diffusion of the interstitial H along the Σ19 (331)[1-10] symmetric tilt grain boundary in diamond-cubic Si, defect charge state 0 by HSE (remark: not checked against measurements) → segregation energy with respect to the identical defect in bulk silicon (negative = favourable) -0.46 eV